Simulation summary

- monoclinic Hf$_{5}$Nb in Cm, No. 8: DFT (PBE) average nearest-neighbor distance around Hf (CN = 12) 3.142 angstrom